hexagonal ZrNi3(10-10) on top of hexagonal GaN(10-10) / r2SCAN+rVV10 with HSE06 band edges (remark: this method failed a lab check: a barrier's change between two metals on one substrate) / electron barrier: 1.76 eV / hole barrier: 1.44 eV
trigonal SrMg2Sb2(10-11) on a hexagonal InN(10-10) substrate / r2SCAN+rVV10 with HSE06 band edges / valence offset (film less substrate): 1.12 eV / conduction offset (film less substrate): 1.73 eV
Ag(001)/TaC(001) / r2SCAN+rVV10 / work of separation: 1.68 J/m² / work of adhesion (at most twice the metal's surface energy): 1.68 J/m² / contact angle: 72.8 degrees / spacing: 2.46 Å
I-42d CdSnP2(110) on P4mm BaTiO3(100), fit 4 / r2SCAN+rVV10 / work of separation: 0.731 J/m² / shortest distance across: 2.10 Å / interface dipole: 0.384 eV